Simulation summary

Formula & Space group & Theory & Energy above the ground-state hull [meV/atom] & Cohesive energy Ec [eV per atom] & Density [g/cm3] \\
\hline
Na3Ag3CdCl8 & R-3m, no. 166 & r²SCAN & 6 & 2.92 & 3.77 \\
InNb(PO4)2(SO4) & Cc, no. 9 & r²SCAN & 35 & 5.30 & 3.28 \\